Calculated properties

## AgMg2GaSe4 (Pmn2_1, #31)
r2SCAN meta-GGA results
net spin moment: 0.00 μB per atom

## Tc3Si (P4_2/n, #86)
GGA-PBEsol results
net spin moment: 0.00 μB per atom

## Ti8B16H (P3m1, #156)
r2SCAN meta-GGA results
net spin moment: 0.00 μB per atom

## ordered InTe0.5Se2.5 (R3m, #160)
r²SCAN+rVV10 results
net spin moment: 0.00 μB per atom

## Zr6SiBr12 (R-3, #148)
r²SCAN+rVV10 results
net spin moment: 0.00 μB per atom

## ordered Sn0.1Ge0.2Si0.7 (I-4m2, #119)
r2SCAN meta-GGA results
net spin moment: 0.00 μB per atom

## Cd(OH)Br (P-3m1)
r2SCAN meta-GGA results
net spin moment: 0.00 μB per atom

## Ra2LaSbO6 (Fm-3m, #225)
r2SCAN meta-GGA results
net spin moment: 0.00 μB per atom